Computed values

When a Σ = 5 (310) CSL boundary in Cu containing one tight-site vacancy per 2-fold cell is calculated with r²SCAN, the GB excess volume is 0.398 Å and the RA is 0.171 fΩ m².
We ran r²SCAN on a (11-23) grain boundary in Ru with S in hole 1 and S in hole 2 and its roomy atom taken out and its tight atom taken out and found that its GB excess volume is 1.64 Å and its RA is 1.061 fΩ m².
We ran r²SCAN on a Σ9(114) grain boundary in Mo (structure 2) with S at interstitial site 3 and found that its GB excess volume is 0.711 Å and its RA is 1.291 fΩ m².
We ran r²SCAN on a Σ7(123) molybdenum grain boundary with the atom at the large-volume site removed in a cell enlarged 2-fold and found that its GB excess volume is 0.595 Å and its RA is 0.828 fΩ m².